Calculated properties

compound; space group; system; functional; remark; result
CdCa2Sb2; Pnma, #62; -; AM05; doubtful: it includes the strain energy of another functional's geometry; formation energy per atom -0.80 eV per atom
AlZn2Cu; Pmmn, #59; (100)-oriented surface, film thickness 8.6 Å; HISS; -; work function φ 4.55 eV
FeTa4P; P4/mcc, #124; -; PBEsol+DMFT; -; "long-time d-shell moment in the paramagnet (maximum over sites) 0.174 μB; largest instantaneous d-electron local moment 1.733 μB"
AgRh2Ba4; I-42d, #122; In at the Ag position, 1 of 4 replaced; AM05; doubtful: it includes the strain energy of another functional's geometry; substitution energy E_sub 0.14 eV
Zn6SeTe5; Cm, #8; neutral Te vacancy (site 5 of 5), 36-atom supercell, referenced to the pure elements; PET-OMat-S (machine-learned potential); -; formation energy 2.87 eV
Ga3Al3PAs5; P1; Si substituting for As (site 2 of 5), 1 in 10; DFT-LDA; doubtful: it includes the strain energy of another functional's geometry; substitution energy E_sub 1.92 eV
DyNi2P2; I4/mmm; -; MACE-MPA-0 (machine-learned potential); -; formation energy per atom -1.03 eV per atom
Zn2BeSeTe2; P3m1, #156; (11-20)-oriented surface, film thickness 6.1 Å; HSE; -; calculated energy gap 2.52 eV
Pd6ZrSc; P4/mmm, #123; Ti at the Zr position, 1 of 4 replaced; r²SCAN+rVV10; doubtful: it includes the strain energy of another functional's geometry; substitution energy E_sub 0.88 eV
Ga2BN3; Imm2, #44; (100)-oriented surface, film thickness 8.8 Å; HSE12s; -; conduction band minimum below the vacuum level 2.91 eV
AlFe2Ge; P4/mmm, #123; neutral antisite Al on the Ge sublattice, 32-atom supercell, referenced to the pure elements; MS-B86bl; doubtful: it includes the strain energy of another functional's geometry; formation energy -0.43 eV
V3TiO8; P1, #1; Ta at the vanadium position (site 1 of 3), 1 of 9 replaced; GGA-PBEsol; doubtful: it relaxed to a cell whose proportions differ from the given one's by over 8%; "density of states N(E) averaged over approximately E_F ± 0.4 eV 0.386 states/eV per atom; spin polarisation in the vicinity of the Fermi level 89.88 %; total spin moment per cell 9 μB; maximum local spin moment 0.950 μB"